Calculated properties

formula  symmetry  theory  result
MnAu14Zn  Amm2, No. 38  DFT-r2SCAN  states at Fermi level with spin-orbit coupling 0.32 per eV per atom
NiPt  Pmma, No. 51  DFT-r2SCAN  states at Fermi level with spin-orbit coupling 0.88 per eV per atom; cohesive energy with spin-orbit coupling 4.94 eV/atom
La3PtGe2  Pnma  DFT-r2SCAN  states at Fermi level with spin-orbit coupling 0.37 per eV per atom
ordered Hf0.5Zr2.5Al  Pbam, No. 55  DFT-r2SCAN  states at Fermi level with spin-orbit coupling 0.71 per eV per atom; cohesive energy with spin-orbit coupling 5.44 eV/atom
Ag2AlTeSe4  P1, No. 1  r2SCAN+rVV10  states at Fermi level with spin-orbit coupling 0.37 per eV per atom
TaZnGa2  P4/mmm, No. 123  DFT-r2SCAN  states at Fermi level with spin-orbit coupling 0.43 per eV per atom
ScHfPd4Ga2  P-6m2, No. 187  DFT-r2SCAN  states at Fermi level with spin-orbit coupling 0.57 per eV per atom
Pd3SbAs  C2/m, No. 12  DFT-r2SCAN  states at Fermi level with spin-orbit coupling 0.33 per eV per atom
In5Sb  Cmmm, No. 65  DFT-r2SCAN  states at Fermi level with spin-orbit coupling 0.52 per eV per atom
TaNb2Ru5B2  P4/mbm, No. 127  DFT-r2SCAN  states at Fermi level with spin-orbit coupling 0.19 per eV per atom; cohesive energy with spin-orbit coupling 6.87 eV/atom
ordered Rb1.5Na0.5MgPb  Pm, No. 6  DFT-r2SCAN  states at Fermi level with spin-orbit coupling 0.016 per eV per atom
KAuZrTe3  P21/m  r2SCAN+rVV10  states at Fermi level with spin-orbit coupling 0.013 per eV per atom
NiPtAl2  P4/mmm, No. 123  DFT-r2SCAN  states at Fermi level with spin-orbit coupling 0.36 per eV per atom; cohesive energy with spin-orbit coupling 5.04 eV/atom
LiAcOsH6  P-6m2, No. 187  DFT-r2SCAN  states at Fermi level with spin-orbit coupling 0.04 per eV per atom
SrPd4Au2  I4/mmm, No. 139  DFT-r2SCAN  states at Fermi level with spin-orbit coupling 0.32 per eV per atom
V2Rh2Au  P4/mbm  DFT-r2SCAN  states at Fermi level with spin-orbit coupling 0.79 per eV per atom
YPtCuGe2  I-4m2  DFT-r2SCAN  states at Fermi level with spin-orbit coupling 0.33 per eV per atom
LaInSn6  P4/mmm  DFT-r2SCAN  states at Fermi level with spin-orbit coupling 0.36 per eV per atom
Ir2ZnSi  Cmcm  DFT-r2SCAN  states at Fermi level with spin-orbit coupling 0.45 per eV per atom; cohesive energy with spin-orbit coupling 5.15 eV/atom
Ti5Si2Bi  I4/mcm, No. 140  DFT-r2SCAN  states at Fermi level with spin-orbit coupling 0.84 per eV per atom
Ti5TaCo6  Cmmm, No. 65  DFT-r2SCAN  states at Fermi level with spin-orbit coupling 0.68 per eV per atom; cohesive energy with spin-orbit coupling 5.24 eV/atom
Bi3OSe3  P63/m  r2SCAN+rVV10  states at Fermi level with spin-orbit coupling 0.28 per eV per atom
Pu2Mo3Si4  P21/c, No. 14  DFT-r2SCAN  states at Fermi level with spin-orbit coupling 0.83 per eV per atom
FeZnSb2  P-3m1  DFT-r2SCAN  states at Fermi level with spin-orbit coupling 0.56 per eV per atom